DFT results

Calculations on the (11-20) surface of Ga5As4Sb [R3m] (8.1 Å film) with r2SCAN yield a conduction band minimum below the vacuum level of 3.96 eV.
With LDA, we obtain for a two-dimensional (2D) nanosheet of monoclinic ordered W<sub>0.75</sub>Mo<sub>0.25</sub>S<sub>2</sub> [No. 8] (1 layer thick) a conduction band minimum below the vacuum level of 4.22 eV.
With PBEsol, we obtain for a (11-20)-oriented surface of trigonal AlScYN<sub>3</sub> [No. 156] (film thickness 6.3 Å) a conduction band minimum below the vacuum level of 2.06 eV.
With PBEsol, we obtain for a (001)-oriented surface of monoclinic ordered Ge<sub>0.5</sub>Si<sub>0.5</sub>O<sub>2</sub> [No. 5] (film thickness 6.3 Å) a conduction band minimum below the vacuum level of 5.22 eV.
Calculations on the (11-20) surface of Cd2ZnS3 [P3m1] (6.1 Å film) with HSE06+D3(BJ) yield a conduction band minimum below the vacuum level of 3.66 eV.
With HSE06, we obtain for the (110) surface of ZrNF [F-43m] (9.1 Å film) a conduction band minimum below the vacuum level of 1.47 eV.
With PBEsol, we obtain for a (001)-oriented surface of monoclinic KSbS<sub>2</sub> [No. 15] (film thickness 5.9 Å) a conduction band minimum below the vacuum level of 3.67 eV.
Calculations on the (110) surface of SiO2 [I-4] (18.8 Å film) with PBE yield a conduction band minimum below the vacuum level of 4.34 eV. Measurements on SiO2 (phase not stated) find an electron affinity of 0.9 eV.
With PBEsol, we obtain for a (110)-oriented surface of orthorhombic silver indium disulfide (film thickness 10.6 Å) a conduction band minimum below the vacuum level of 5.04 eV.
Calculations on a (100)-oriented surface of orthorhombic ordered In<sub>0.5</sub>Ga<sub>0.5</sub>N [No. 31] (film thickness 6.8 Å) with PBE yield a conduction band minimum below the vacuum level of 4.63 eV.
With r2SCAN, we obtain for a (11-20)-oriented surface of rhombohedral In<sub>5</sub>P<sub>2</sub>AsSb<sub>2</sub> [No. 160] (film thickness 6.5 Å) a conduction band minimum below the vacuum level of 4.41 eV.
With HSE06@PBE, we obtain for a (110)-oriented surface of cubic RbCsGeF<sub>6</sub> [No. 216] (film thickness 12.7 Å) a conduction band minimum below the vacuum level of 1.86 eV.
Calculations on a (100)-oriented surface of tetragonal In<sub>3</sub>As<sub>2</sub>Sb [No. 119] (film thickness 8.8 Å) with SCAN yield a conduction band minimum below the vacuum level of 4.04 eV.
With LDA, we obtain for a (001)-oriented surface of clausthalite (lead monoselenide) (film thickness 9.2 Å) a conduction band minimum below the vacuum level of 4.06 eV. In the lab, PbSe (Fm-3m) shows an electron affinity of 4.2 eV.
Calculations on a (111)-oriented surface of cubic diamond (carbon) (6.2-Å-thick slab passivated with hydrogen) with PBEsol yield a conduction band minimum below the vacuum level of 0.92 eV.
With PBEsol, we obtain for the (100) surface of Cs2InAlBr4Cl2 [I4/mmm] (7.9 Å film) (remark: doubtful: the cells may differ in a second way, such as a distortion that only some of them made, so their differences needn't come from the stated change) a conduction band minimum below the vacuum level of 2.48 eV.
With PBE, we obtain for the (10-10) surface of MgZrN2 [R-3m] (3.7 Å film) a conduction band minimum below the vacuum level of 3.29 eV.
Calculations on a (010)-oriented surface of orthorhombic disilicon dinitride oxide (Si<sub>2</sub>N<sub>2</sub>O) [No. 36] (film thickness 8.3 Å) with PW91 yield a conduction band minimum below the vacuum level of 3.53 eV.
Calculations on a (010)-oriented surface of PbCl2-type calcium difluoride (film thickness 3.6 Å) with r2SCAN yield a conduction band minimum below the vacuum level of 1.17 eV.
Calculations on a (001) thin film of titanium(IV) oxide (TiO<sub>2</sub>) (ca. 14 Å thick, outermost oxygen exchanged for selenium) with PBEsol yield a conduction band minimum below the vacuum level of 5.08 eV.
With revPBE, we obtain for the (11-20) surface of w-BN [P63mc] (3.8 Å film) a conduction band minimum below the vacuum level of 3.85 eV. In experiments on BN (cubic, F-43m), the electron affinity is -0.3 eV.
With PBE, we obtain for the (11-20) surface of Li5Cl3Br2 [R-3m] (3.6 Å film) a conduction band minimum below the vacuum level of 1.95 eV.
With LDA, we obtain for a neutral S vacancy (next to 3 Bi) in a sheet of SnBiSbS4 (28-atom cell) (remark: doubtful) a conduction band minimum below the vacuum level of 5.26 eV.
Calculations on a two-dimensional (2D) nanosheet of rhombohedral ZrHfN<sub>2</sub>Cl<sub>2</sub> [No. 160] (1 layer thick) with PBE+D3(BJ) yield a conduction band minimum below the vacuum level of 4.56 eV.